| Formula | Space group | Theory | Average volume per atom [A^3/atom] |
|---|---|---|---|
| ScCdInO4 | R3m | PET-MAD-S 1.6+D3(BJ) (machine-learned potential) | 13.6 |
| Ca6AsNSb2 | Fm-3m, cubic | PBE | 27.5 |